With DFT-PBEsol, we obtain for Ta2WRu9 (P4/mmm) a density of states N(E) averaged over approximately EF ± 0.4 eV of 1.039 states/eV per atom.

With HSE03, we obtain for a neutral Si interstitial in Y2Ir4GeSi3 (P-4m2) (30-atom cell) a density of states N(E) averaged over approximately EF ± 0.4 eV of 0.328 states/eV per atom.

With DFT-PBEsol, we obtain for IrMgSn (P4/nmm, No. 129) a density of states N(E) averaged over approximately EF ± 0.4 eV of 0.375 states/eV per atom, a shear modulus (VRH average) of 33.18 GPa, a modulus of elasticity (Hill average) of 89.27 GPa, a second-order elastic constant C11 of 179.4 GPa, a second-order elastic constant C12 of 55.99 GPa and a second-order elastic constant C13 of 56.35 GPa.

Calculations on iron on the chromium site (FeCr) (site 3 of 7) in Cr13Mo3 (Amm2, No. 38) (1 out of 26) with DFT-r2SCAN (remark: doubtful) yield a density of states N(E) averaged over approximately EF ± 0.4 eV of 0.334 states/eV per atom, a spin polarization near the Fermi level of 9.24 %, a cell spin magnetic moment of 2.071 μ_B and a maximum local spin moment of 3.091 μ_B.

Calculations on Ir2Si2Sr (I4/mmm, No. 139) with optB88-vdW yield a density of states N(E) averaged over approximately EF ± 0.4 eV of 0.276 states/eV per atom.

With DFT-HSE06, we obtain for a neutral tungsten-on-chromium antisite (WCr) in BiCr2O8W (Cmmm, No. 65) (24-atom supercell) a density of states N(E) averaged over approximately EF ± 0.4 eV of 0.040 states/eV per atom, a spin polarization near the Fermi level of -46.41 %, a cell spin magnetic moment of 8 μ_B and a maximum local spin moment of 2.539 μ_B.

Calculations on U2N3 (P-3m1) with DFT-r2SCAN yield a density of states N(E) averaged over approximately EF ± 0.4 eV of 0.609 states/eV per atom, a spin polarization near the Fermi level of 93.21 % and a maximum local spin moment of 1.572 μ_B.

With r2SCAN+SOC, we obtain for aluminum on the zinc site (AlZn) in La3O6Zn (Cmc21, No. 36) (1 out of 4) a density of states N(E) averaged over approximately EF ± 0.4 eV of 0.784 states/eV per atom.

With vdW-DF-C09, we obtain for gallium on the germanium site (GaGe) in As3GeIr4La2 (P-4m2, No. 115) (1 out of 4) a density of states N(E) averaged over approximately EF ± 0.4 eV of 0.561 states/eV per atom.

With DFT-r2SCAN, we obtain for La3ScSe8Y3 (R-3m, No. 166) a density of states N(E) averaged over approximately EF ± 0.4 eV of 0.511 states/eV per atom.

Calculations on a neutral niobium-on-rhodium antisite (NbRh) in Co2NbRh (P4/mmm, No. 123) (32-atom supercell) with DFT-HSE06 yield a density of states N(E) averaged over approximately EF ± 0.4 eV of 0.429 states/eV per atom.

Calculations on a neutral As vacancy in La6Sb3As2Te (C2/m) (36-atom cell) with DFT-PBEsol yield a density of states N(E) averaged over approximately EF ± 0.4 eV of 0.394 states/eV per atom.

Calculations on Pb substituting for Al in B2 IrAl (Pm-3m) (12.5% Pb) with DFT-PBEsol yield a density of states N(E) averaged over approximately EF ± 0.4 eV of 0.563 states/eV per atom.

With rev-vdW-DF2, we obtain for AsBa2 (Fm-3m, No. 225) a density of states N(E) averaged over approximately EF ± 0.4 eV of 0.742 states/eV per atom.

With DFT-PBEsol, we obtain for a neutral vanadium vacancy defect (Va_V) in Ta12V (R-3m, No. 166) (52-atom supercell) a density of states N(E) averaged over approximately EF ± 0.4 eV of 0.923 states/eV per atom.

With vdW-DF2, we obtain for Mo8NbW2 (C2/m, No. 12) a density of states N(E) averaged over approximately EF ± 0.4 eV of 0.599 states/eV per atom.

With OFR2, we obtain for Ba7Bi3O2 (I4/mmm, No. 139) a density of states N(E) averaged over approximately EF ± 0.4 eV of 0.492 states/eV per atom.

With r2SCAN-L, we obtain for a neutral Cu vacancy (site 1 of 2) in Cu3AlTe4 (I-42m) (32-atom cell) a density of states N(E) averaged over approximately EF ± 0.4 eV of 0.633 states/eV per atom.

With r2SCAN+rVV10, we obtain for Rh substituting for Co in Hf3Co2Cu3 (P31m) (1 in 6) a density of states N(E) averaged over approximately EF ± 0.4 eV of 0.697 states/eV per atom.

Calculations on a neutral molybdenum vacancy defect (VMo) (next to 4 Ta and 4 W) in Mo4Ta3W2 (P-3m1, No. 164) (36-atom supercell) with DFT-PBEsol yield a density of states N(E) averaged over approximately EF ± 0.4 eV of 0.565 states/eV per atom.

Calculations on zirconium on the vanadium site (Zr_V) in CSV2 (P63/mmc, No. 194) (1 out of 16) with DFT-HSE06 yield a density of states N(E) averaged over approximately EF ± 0.4 eV of 0.269 states/eV per atom.

With DFT-r2SCAN, we obtain for indium on the titanium site (InTi) in CGaTi2 MAX phase (P63/mmc, No. 194) (1 out of 16) a density of states N(E) averaged over approximately EF ± 0.4 eV of 0.347 states/eV per atom.

With DFT-HSE06, we obtain for Pd substituting for V in VIr3 (Pm-3m) (1 in 8) a density of states N(E) averaged over approximately EF ± 0.4 eV of 0.459 states/eV per atom.

With DFT (LDA), we obtain for LiZrCu2Au2 (Imm2) a density of states N(E) averaged over approximately EF ± 0.4 eV of 0.579 states/eV per atom.